Calculated properties

MACE-MPA-0 (machine-learned potential) predicts that La2NiLiSb4 in #115 ((100) in-plane biaxial strain of +1%) has an energy relative to the unstrained cell of 1.701 meV/atom and a mean in-plane stress, positive in tension of 1.058 GPa.
DFT-PBE predicts that wurtzite silicon carbide ((0001) in-plane biaxial strain of +1%) has a strain normal to the (0001) plane of -0.183 %.
DFT-PBEsol gives MnFe2Al in #139 a largest spin moment on one atom of 2.156 μB.
DFT-PBEsol predicts that MoFePtNi in #99 has a net magnetic moment of 0.84 μB/atom.
DFT (LDA) gives In3AlPAs3 in R3m (+1.5% biaxial strain in the (0001) plane) a calculated band gap of 0.23 eV.
DFT-r2SCAN gives MgCd2S3 in #186 ((10-10) in-plane biaxial strain of +2%) a calculated smallest direct gap of 1.961 eV.
DFT-PBE gives rhombohedral chromium(III) selenide ((0001) in-plane biaxial strain of -1.2%) (remark: doubtful) a density of states within about 0.2 eV of the Fermi level of 0.162 states/eV per atom and a spin polarisation near the Fermi level of 99.26 %.
DFT-PBE predicts that ScFe5Sn2C2 in #139 (remark: not the ground state) has a volume of 13.0 Å³/atom.
PET-OMAD-S (machine-learned potential) gives TiHfCN in R-3m (+1% uniaxial strain along [11-20]) a volume of 10.8 Å³/atom.
DFT-r2SCAN predicts that Mg4ZrSnO8 in P2/m (+3% biaxial strain in the (001) plane) has a volume of 11.7 Å³/atom.
DFT-PBE gives SbBN2 in #59 a density of states within about 0.2 eV of the Fermi level of 0.281 states/eV per atom.
DFT-PBEsol gives GaAl2As3 in #156 (remark: without LO-TO splitting) a highest zone-center phonon frequency of 369 cm-1.
DFT-PBEsol gives CuZn in P4/mmm a density of 8.656 g/cm³, a mean distance to the nearest neighbour of 2.550 Å, a lattice constant a of 2.713 Å, a lattice constant c of 3.361 Å and a shortest distance from Cu to another atom of 2.550 Å. When CuZn (zhanghengite, Pm-3m) is measured, the density is 8.32 g/cm³ (calculated from X-ray cell).
rVV10 gives WPtS2Se2 in #10 a formation energy of -0.30 eV/atom.
DFT-r2SCAN gives BiRu2AsO6 in R3 a calculated band gap of 0.00 eV.
DFT-PBEsol predicts that PtNiCu3 in #160 has a calculated band gap of 0.00 eV.
PET-OMat-S (machine-learned potential) gives ZrCuPb in #194 a formation energy of -0.07 eV/atom.
DFT-r2SCAN predicts that lead tin fluoride in #20 ((010) in-plane biaxial strain of +1%) has a lattice constant a of 7.181 Å, a lattice constant b of 7.219 Å, a lattice constant c of 8.266 Å, a density of 6.230 g/cm³, a mean distance to the nearest neighbour of 2.201 Å and a shortest distance from Sn to its first shell of neighbours of 2.106 Å. Experiment gives unstrained PbSnF4 (tetragonal, P4/nmm) a density of 6.57 g/cm³ (X-ray density).
DFT-PBEsol predicts that Sn2BiNbO6 in #25 has a formation energy of -1.68 eV/atom.
AM05 predicts that FePtNi2 in #51 has a net magnetic moment of 1.18 μB/atom.
PET-OMat-S (machine-learned potential) predicts that MnWF6 in #148 has a lowest optical phonon at the zone centre (negative if imaginary) of 63.27 cm⁻¹.
GLLB-SC predicts that MgGaAlO4 in #74 ((001) in-plane biaxial strain of -1.5%) has a calculated band gap of 7.13 eV.
DFT-r2SCAN gives LuIn2GaO6 in #146 a calculated smallest direct gap of 2.905 eV.
DFT-PBE gives Li2TaNbO6 in #148 ([11-20], [1-100] shear strain component = +2.25%) a mean distance to the nearest neighbour of 1.994 Å, a shortest distance from Ta to its first shell of neighbours of 1.995 Å and a longest distance from Ta to its first shell of neighbours of 2.007 Å.